DFT results

orthorhombic Zr2ZnAl (010) in Amm2, no. 38, 6.7 Å film
functional: r²SCAN
surface energy per unit area: 1.77 J/m2

tetragonal ScZr8 (001) in I4/mmm, no. 139, 8.8 Å film
functional: HSE06
remark: doubtful: it includes the strain energy of another functional's geometry
surface energy per unit area: 1.43 J/m2